## cubic perovskite YbCsF3, (100) surface plane, outermost layer a half layer of CsF, subsurface YbF2
r²SCAN results
outer atoms move out from slab middle (Cs): 0.11 Å
outer atoms move out from slab middle (F): -0.09 Å

## gallium(III) fluoride (GaF3) in R-3c, F self-interstitial (F(i))
r2SCAN with HSE06 band edges results
unpaired electrons (charge +1): 0.00
unpaired electrons (charge 0): 1
unpaired electrons (charge -1): 0.00